Simulation summary

r2SCAN+rVV10 run on hexagonal GeSb₄Te₇ (No. 164), substitutional Cd on the Sb site (site 1 of 2), substitution level 1/16 finished: unit cell dimension a = 4.249 Å, length of lattice vector c = 24.00 Å, average distance from the dopant site to its 6 nearest neighbors = 3.048 Å, atomic volume change ΔΩ/Ω0 = -1.518 %
HSE06 run on TaWMo4Al2 (R-3m), (11-20) surface, 4.4 Å film finished: density of states N(E) averaged over approximately EF ± 0.2 eV = 0.481 states/eV per atom
r²SCAN run on TiZnBi, (001)-oriented film, ~14 Å slab cut parallel to the {001} planes of the tetragonal parent structure finished: calculated E_gap = 0.00 eV
r2SCAN+rVV10 run on Pb₂CdTe₃ (No. 71), (001)-oriented surface, 19.9 Å thick film finished: surface energy per unit area = 0.51 J/m^2